{"formula": "the reaction Ir(MeCp)(cod)* → Ir(cyclo[C(CH2)CHCHCHCH])(cod)* + H* on Ir(111) precovered with 5.0 O per nm²", "case": "1.61 nm² cell, cod: 1,5-cyclooctadiene", "xc": "r2SCAN+rVV10//rev-vdW-DF2", "remark": "the same calculation in rev-vdW-DF2 missed its lab check on clean surfaces' barriers", "energy barrier for the surface reaction from the adsorbed initial state [eV]": 0.56, "transition-state destabilisation relative to the clean surface, both energies referenced to the gas (positive = less stable) [eV]": -0.21}